low-density a-InGaZnO4 (ρ = 4.75 g/cm³), Ga atom (bonded to 4 O; 3.65 Å from the defect) at an O vacancy (charge 0; the missing O was bonded to 2 In, 1 Ga and 1 Zn; nearest metals Ga at 2.0 Å, Zn at 2.5 Å, In at 2.6 Å, In at 2.9 Å and Zn at 3.3 Å) | LAK on r2SCAN geometries (remark: such values missed their lab check; a learned potential made the glass; the sign means little, as η is near 1) | ⁷¹Ga C_Q 19.7 MHz